{"compound": "TS geometry for migration of atomic phosphorus into the NbSi2(10-12) surface terminated by Si", "system": "1.0 P/nm², most stable subsurface site at depth ≤ 2.15 Å ↔ most stable site at depth 2.15–4.3 Å", "method": "rev-vdW-DF2", "remark": "the saddle leads to a state with a displaced host atom", "height of the phosphorus atom over the uppermost atoms of the pristine surface [angstrom]": -1.17, "nearest-neighbor P–Si distance [angstrom]": 2.25, "nearest-neighbor P–Nb distance [angstrom]": 2.46, "P Bader charge [e]": -1.40}
{"compound": "the transition state for diffusion of P into the W(110) surface", "system": "1.8 P atoms/nm², between its most stable site on the surface and that 2.15 to 4.3 Å deep", "method": "rev-vdW-DF2", "remark": "the saddle leads to a state with a displaced host atom", "height of the phosphorus atom over the uppermost atoms of the pristine surface [angstrom]": -4.04, "nearest-neighbor P–W distance [angstrom]": 2.13, "P Bader charge [e]": -0.88}